Simulation summary

Rh (Fm-3m), interstitial He, another low site, He next to 4 Rh, 1.65 Å from the nearest ideal Rh site; RPBE on rescaled r2SCAN geometries (remark: not checked against measurements); ZPE-uncorrected site energy measured from the r2SCAN-preferred helium site (6-fold coordinated by rhodium): 0.18 eV
Zn and Hf co-doped wurtzite AlN (16.7% and 16.7% of cation sites, respectively), (0001) film at +3% biaxial strain, one quasi-random Al32Zn8Hf8N48 cell; r2SCAN meta-GGA (remark: not checked against measurements); ε_⊥(0) relative to c at fixed strain: 10.18; ε_zz (static, z ∥ c) at constant strain: 14.79
reactant complex of the gas-phase reaction Mo(MeCp)(CO)(NO) + cyclo[NHSiH2NHSiH2] → MoH(cyclo[NSiH2NHSiH2])(MeCp)(CO)(NO), singlet; second reactant: a molecular model of a silazane ring of two Si; surface modeled: silicon nitride; ωB97X-D3(BJ) (remark: a structure keeps a stray imaginary mode); ΔS with respect to the free reactants at 298 K and 1 bar: -184.0 J/(mol K)
hydrogenated amorphous silicon, with 10% H (modelled as H12Si108), one N2 molecule, at one cell's bottleneck, in a ring of 11 Si atoms, centred 1.91 Å from the nearest atom of the undisturbed glass, closest contact N to H 2.22 Å; transition-state theory on r2SCAN+rVV10 (remark: not checked against measurements; a learned potential made the glass; bonds of the glass change; for the intact gas, which may also react with the glass; the gas is partly an ion, which semilocal DFT favours; uncertain by an order of magnitude or more; a real film may be far more permeable); log10 permeability coefficient (mol m⁻¹ s⁻¹ Pa⁻¹) for that cell at 25 °C, dilute gas: -80.0; log10 permeability coefficient (mol m⁻¹ s⁻¹ Pa⁻¹) for that cell at 200 °C, dilute gas: -56.1; log10 permeability coefficient (mol m⁻¹ s⁻¹ Pa⁻¹) for that cell at 400 °C, dilute gas: -44.0
the reaction Ru(CO)3* → Ru(CO)2* + CO* on Ru(10-11); harmonic transition-state theory on rev-vdW-DF2 (remark: this method missed its lab check on barriers; the barrier may be too low, as DFT didn't follow the whole path; an earlier saddle may be higher); log10 of the reverse reaction rate per site in s⁻¹ at unit coverages and 300 °C: 6.6
c-boron nitride, P at an interstitial site (P_{i}), charge +3, no free-carrier scattering, 1e20 defects/cm³; HSE06 (partly with r2SCAN force constants) + T-matrix and Boltzmann transport (remark: the same calculation in r2SCAN missed its lab check on dopants that give free carriers; the defect's scattering is probably a little low; from a small supercell, whose images affect the defect strongly); average rate of phonon scattering by defects at 3 THz from bond-stiffness changes alone: 0.58 ns⁻¹; average rate of phonon scattering by defects at 4 THz from bond-stiffness changes alone: 2.0 ns⁻¹; average rate of phonon scattering by defects at 6 THz from bond-stiffness changes alone: 14 ns⁻¹; average rate of phonon scattering by defects at 8 THz from bond-stiffness changes alone: 69 ns⁻¹; average rate of phonon scattering by defects at 12 THz from bond-stiffness changes alone: 220 ns⁻¹; average rate of phonon scattering by defects at 16 THz from bond-stiffness changes alone: 160 ns⁻¹
a free-standing (101) film of 5 cation layers cut from tetragonal (P42/nmc) HfO2, indexed on a 3.6 × 3.6 × 5.2 Å cell, with 2 × (O replaced by 2 F) on each face per 45 Å² cell; PBEsol on r2SCAN+rVV10 geometries (remark: not checked against measurements); parent-crystal ΔE vs. bulk monoclinic (P21/c): 134.8 meV per cation
In-Ga-Zn oxide (amorphous, 3:1:2 metal atomic ratio), O atom (neighbours Zn at 1.93 Å (which has 5 O), In at 2.10 Å (6 O), In at 2.16 Å (5 O), In at 2.21 Å (5 O)), defect-free, quenched sample 3, 1 eV broadening, energy scale calibrated to ZnO's measured peak; r2SCAN with a full core hole (remark: such values missed their lab check; a learned potential made the glass); X-ray absorption onset E_onset at the O K edge (0.25 Mb criterion): 531.88 eV; O K-edge absorption centroid position in the 528–548 eV window: 538.74 eV; X-ray absorption peak energy E_p (O K edge, 1st of 4 peaks): 533.3 eV; E_peak (O K-edge XAS, 2nd of 4 peaks): 535.1 eV; hν at O K-edge XAS peak 3 of 4: 539.4 eV; energy position of peak 4 of 4 in the O K-edge X-ray absorption near-edge structure: 544.4 eV
single Cu adatom on bare rutile TiO2(110); HSE06//r2SCAN+rVV10 (remark: the same calculation in r2SCAN+rVV10 missed its lab check on barriers; the program warned about an electronic state; may depend on the cell and k-mesh; depends on the slab's thickness); lowest-barrier direction's hop activation energy: 0.497 eV; adatom migration barrier for hopping in the second most favourable direction: 1.140 eV
second intermediate in the aqueous cleavage of the Sn-O bond of Sn(OH)3-OZn(OH)(H2O)2 (a cluster model of an oxide of In, Ga, Zn or Sn, such as IGZO or ITO) by HF2⁻, 3 further explicit waters, etchant at 1 mol/L, a path on which the metal first binds the new group; at this point: with the bond whole and a new group other than water on the metal; B3LYP-D4/C-PCM; length of the Sn–O bond to the leaving group: 2.457 Å; new Sn–F bond length: 2.058 Å; entering group–reaction centre–leaving group bond angle: 83 deg
gaseous Sn(OH)(OiPr)⁻, doublet, anion of: hydroxo(isopropoxo)tin; ωB97X-D3(BJ); length of the shortest bond between central Sn and ligand O: 2.070 Å; largest Sn–O separation between centre and ligand: 2.082 Å; O-Sn-O bond angle: 93 deg
β-Ga2O3:H (C2/m, [H] = 6.3×10²⁰ cm⁻³, on 1.11% of O sites), periodic array of neutral dopants, site beside 3 Ga (1 of them tetrahedral), at the undoped r2SCAN lattice, site symmetry m, no spin-orbit coupling; TASK on r2SCAN geometries (remark: not checked against measurements; another form is close in energy, and other methods may prefer it); n/N_D: 1